DFT results

A two-dimensional crystal of Sn$_{3}$SSe$_{5}$ in Cm, no. 8 (2 layers thick) was studied in r2SCAN+rVV10 (remark: doubtful), where its E$_{vac}$ − E$_{VBM}$ equals 6.29 eV.
Within PBEsol, Ga$_{2}$AlAs$_{3}$(11$\bar{2}$0) surface in P3m1, no. 156 (t$_{film}$ = 4.0 Å) is found to have an E$_{vac}$ − E$_{VBM}$ of 5.39 eV.
Within PBE, the (111) surface of antifluorite Rb2Se in Fm-3m (13.8 Å film) is found to have an E$_{vac}$ − E$_{VBM}$ of 3.02 eV.
Within PBE, Li$_{2}$ClF(110) surface in P4/mmm, no. 123 (t$_{film}$ = 9.5 Å) (remark: doubtful: the cells may differ in a second way, such as a distortion that only some of them made, so their differences needn't come from the stated change) is found to have an E$_{vac}$ − E$_{VBM}$ of 7.66 eV.
Within PBEsol+D3(BJ), CuPt-ordered GaP$_{0.5}$As$_{0.5}$(11$\bar{2}$0) surface in R3m, no. 160 (t$_{film}$ = 11.8 Å) is found to have an E$_{vac}$ − E$_{VBM}$ of 5.07 eV.
The (10-10) surface of wurtzite InAs in P63mc (3.7 Å film) was studied in PBE+D3(BJ), where its E$_{vac}$ − E$_{VBM}$ equals 5.01 eV. Experimentally, InAs (F-43m) has an ionisation energy of 5.3 eV (photoemission threshold).
Within r2SCAN, SiCO$_{4}$(110) surface in C222$_{1}$, no. 20 (t$_{film}$ = 4.5 Å) is found to have an E$_{vac}$ − E$_{VBM}$ of 9.01 eV.
Within LDA, yttrium hafnate(010) surface in C2/m, no. 12 (t$_{film}$ = 9.4 Å) is found to have an E$_{vac}$ − E$_{VBM}$ of 5.84 eV.